Task: estimate the PBEsol at r²SCAN's lattice result for the Zn-F pair (Zn_Si–F_i) in Si (charge 0, Cs symmetry, local vibrational mode: the only one, mainly a stretch of Si-F).
Answer: ω_harm (64-site cell, 1 k-point) 705 cm-1